Computed values

When HfSiC2 (space group Cm) is calculated with r2SCAN, the average of the 4 shortest interatomic distances from the Hf site is 2.155 angstrom.
When BaSrHfS4 (space group P21/m) is calculated with r2SCAN, the average of the 4 shortest interatomic distances from the Hf site is 2.368 angstrom.